Computed values

[r²SCAN] omega-Hf, (0001) surface plane: surface energy = 2.21 J/m2
[r2SCAN+rVV10] CCl2F2 (space group Fdd2, orthorhombic), (351) surface plane: surface energy = 0.10 J/m2